Simulation summary

| Compound | Space group | Method | Result | expt. |
|---|---|---|---|---|
| Cs2NaPuCl6 | I4/m | r2SCAN+rVV10 | electron density of states mass 16 m_e; effective density of conduction states at 300 K 1.6e+21 per cm³; distance to the next conduction band of its spin 0.00 eV; distance to the conduction bottom of the other spin 1.65 eV; hole density of states mass 25 m_e; effective density of valence states at 300 K 3e+21 per cm³ | - |
| Cs2TlYbF6 (cesium thallium ytterbium fluoride) | Fm-3m | r2SCAN | electron density of states mass 17 m_e; effective density of conduction states at 300 K 1.8e+21 per cm³; distance to the next conduction band of its spin 3.92 eV; distance to the conduction bottom of the other spin 3.94 eV; hole mass 2.6 m_e; hole density of states mass 2.9 m_e | - |
| Y6O5F8 | C222 | r2SCAN | electron density of states mass 1.2 m_e; effective density of conduction states at 300 K 3.5e+19 per cm³; distance to the next conduction band 0.26 eV; hole mass 1.9 m_e; hole density of states mass 7.8 m_e; effective density of valence states at 300 K 5.5e+20 per cm³ | - |
| BiClF8 | P-1 | r2SCAN+rVV10 | electron density of states mass 2.5 m_e; effective density of conduction states at 300 K 1e+20 per cm³; distance to the next conduction band 0.01 eV; hole mass 22 m_e; hole density of states mass 18 m_e; effective density of valence states at 300 K 2e+21 per cm³ | - |
| CsPbBr2Cl | Cmcm | r2SCAN+rVV10 | electron density of states mass 1.6 m_e; effective density of conduction states at 300 K 4.9e+19 per cm³; distance to the next conduction band 0.00 eV; hole mass 0.92 m_e; hole density of states mass 1.4 m_e; effective density of valence states at 300 K 4.3e+19 per cm³ | - |
| Li3GaN2 | Ia-3 | r2SCAN | electron density of states mass 0.35 m_e; effective density of conduction states at 300 K 5.3e+18 per cm³; distance to the next conduction band 0.12 eV; hole mass 1.2 m_e; hole density of states mass 3.9 m_e; effective density of valence states at 300 K 1.9e+20 per cm³ | - |
| CuSnSbO6 | P42nm | r2SCAN | electron density of states mass 11 m_e; effective density of conduction states at 300 K 9.2e+20 per cm³; distance to the next conduction band of its spin 0.00 eV; hole mass 1.7 m_e; hole density of states mass 1.6 m_e; effective density of valence states at 300 K 5e+19 per cm³ | - |
| Ca2Mg2GeSi | P4mm | r2SCAN | electron density of states mass 0.64 m_e; effective density of conduction states at 300 K 1.3e+19 per cm³; distance to the next conduction band 0.09 eV; hole mass 0.33 m_e; hole density of states mass 1.9 m_e; effective density of valence states at 300 K 6.8e+19 per cm³ | - |
| W2NCl8 | P-1 | r2SCAN+U+rVV10 | electron density of states mass 6.0 m_e; effective density of conduction states at 300 K 3.7e+20 per cm³; distance to the next conduction band of its spin 0.30 eV; distance to the conduction bottom of the other spin 0.45 eV; hole mass 3.7 m_e; hole density of states mass 3.9 m_e | - |
| NiRhTeO6 | P42nm | r2SCAN+U | electron density of states mass 7.4 m_e; effective density of conduction states at 300 K 5e+20 per cm³; distance to the next conduction band of its spin 0.00 eV; distance to the conduction bottom of the other spin 0.83 eV; hole mass 2.8 m_e; hole density of states mass 3.1 m_e | - |
| NiZrTeO6 | P-31c | r2SCAN+U | electron density of states mass 0.61 m_e; effective density of conduction states at 300 K 1.2e+19 per cm³; distance to the next conduction band of its spin 0.20 eV; hole mass 3.3 m_e; hole density of states mass 9.6 m_e; effective density of valence states at 300 K 7.4e+20 per cm³ | - |
| Si | Pbam | r2SCAN | electron density of states mass 1.1 m_e; effective density of conduction states at 300 K 2.8e+19 per cm³; distance to the next conduction band 0.00 eV; hole mass 0.30 m_e; hole density of states mass 0.67 m_e; effective density of valence states at 300 K 1.4e+19 per cm³ | Si (diamond, Fd-3m): hole mass 0.5 m_e (298 K) |